{"compound": "Hg3S2F2", "space_group": "I213", "method": "HSE06+D3", "net magnetic moment μ [Bohr magnetons per atom]": 0.00}
{"compound": "Pd6Sn2Sb (palladium tin antimonide)", "space_group": "P-62m", "method": "r²SCAN", "net magnetic moment μ [Bohr magnetons per atom]": 0.00}
{"compound": "Ba3FeRuO7 (barium iron ruthenium oxide)", "space_group": "I4mm", "method": "r²SCAN", "net magnetic moment μ [Bohr magnetons per atom]": 0.00}
{"compound": "MgCdS2 (magnesium cadmium sulfide)", "space_group": "Pmc21", "method": "r²SCAN+rVV10", "net magnetic moment μ [Bohr magnetons per atom]": 0.00}
{"compound": "Hf3Ge2O10", "space_group": "P-1", "method": "GGA-PBE", "net magnetic moment μ [Bohr magnetons per atom]": 0.00}
{"compound": "Na2MoF6", "space_group": "C2/m", "method": "r²SCAN+U", "remark": "the magnetic order is undecided", "net magnetic moment μ [Bohr magnetons per atom]": 0.22}
{"compound": "NiPd2F6 (nickel palladium fluoride)", "space_group": "P42/mnm", "method": "r²SCAN", "net magnetic moment μ [Bohr magnetons per atom]": 0.00}
{"compound": "InAlSb2 (indium aluminum antimonide)", "space_group": "I-42d", "method": "r²SCAN+rVV10", "net magnetic moment μ [Bohr magnetons per atom]": 0.00}